Computed values

zinc-blende GaP [F-43m], Pd on Ga's site, charge 0, spin 3/2, about Td symmetry
functional: HSE06 hybrid DFT
remark: the ground state is unsure
net unpaired spin on all gallium atoms combined: 0.31 electrons
net unpaired spin on all phosphorus atoms combined: 1.77 electrons
net unpaired spin on all palladium atoms combined: 0.92 electrons

monoclinic Ga₂O₃, point defect Re_Ga, charge state +1, total spin 3/2, Ga site with CN = 6 (avg. Ga–O 2.00 Å), point group ≈ Cs
functional: r2SCAN on HSE06 geometries
net unpaired spin on all gallium atoms combined: 0.09 electrons
net unpaired spin on all oxygen atoms combined: 0.66 electrons
net unpaired spin on all rhenium atoms combined: 2.26 electrons

wurtzite GaN [P63mc], Mn on Ga's site next to a vacancy of N, charge +3, spin 2, about Cs symmetry
functional: HSE06 hybrid DFT
net unpaired spin on all gallium atoms combined: 0.10 electrons
net unpaired spin on all manganese atoms combined: 3.90 electrons
net unpaired spin on all nitrogen atoms combined: 0.00 electrons

InGaZnO₄ [P2/m, monoclinic], point defect W_In, Ga and Zn ordered in rows, charge +1, spin 1, on the In site with 6 O at a mean 2.19 Å, about C2h symmetry
functional: HSE06 hybrid DFT
remark: sensitive to the k-mesh
net unpaired spin on all gallium atoms combined: 0.01 electrons
net unpaired spin on all indium atoms combined: 0.07 electrons
net unpaired spin on all oxygen atoms combined: 0.38 electrons
net unpaired spin on all tungsten atoms combined: 1.54 electrons
net unpaired spin on all zinc atoms combined: 0.01 electrons